With DFT (r2SCAN), we obtain for Pd6Bi2Te [Immm, No. 71] an Im ε_inter at ħω = 0.5 eV of 87, an Im ε_inter at ħω = 0.75 eV of 50, an Im ε_inter at ħω = 1 eV of 29, an Im ε_inter at ħω = 1.25 eV of 17, an Im ε_inter at ħω = 1.5 eV of 15 and an Im ε_inter at ħω = 2 eV of 16.
Calculations on Ca2Pt4Ga3As [P-4m2, No. 115] with DFT (r2SCAN) yield a Bader partial charge averaged over Ca sites of 1.46 e, a Bader partial charge averaged over Pt sites of -1.11 e, a Bader partial charge averaged over Ga sites of 0.53 e and a Bader partial charge averaged over As sites of -0.09 e.